{"compound": "EuNi12B6", "space_group": "R-3m", "method": "r2SCAN", "mean net atomic charge of Eu from Bader analysis [e]": 1.47, "mean net atomic charge of Ni from Bader analysis [e]": 0.02, "mean net atomic charge of B from Bader analysis [e]": -0.28}